When TlLaIn2Cl6 (R3) is calculated with r2SCAN+rVV10, the volume is 31.1 Å^3/atom.
When Nb2La3N5Se2 (I4/mmm) is calculated with HSE06, the calculated minimum direct band gap is 0.47 eV, the calculated energy gap including spin-orbit interaction is 0.33 eV and the calculated smallest direct gap including spin–orbit coupling (SOC) is 0.33 eV.
We ran r2SCAN+rVV10 shifted to the HSE06 gap on Rb2SiTe2Se (C2/m) and found that its calculated absorption onset relative to the band gap is 0.53 eV, its energy at which direct absorption first reaches 10 per micrometre is 3.41 eV, its 589 nm absorption coefficient due to k-conserving transitions is 0.00 per μm and its ideal solar cell efficiency η (thickness L = 0.5 μm, direct absorption) is 6.0 %.
We ran r2SCAN+rVV10 on C12H20OS4 (P-1) and found that its carbon 2p occupation number per atom is 2.9, its normalized first moment of the occupied C 2p projected density of states about the VBM is -4.69 eV, its hydrogen 1s occupation number per atom is 0.6, its normalized first moment of the occupied H 1s projected density of states about the VBM is -4.74 eV, its oxygen 2p occupation number per atom is 4.8 and its normalized first moment of the occupied O 2p projected density of states about the VBM is -3.25 eV.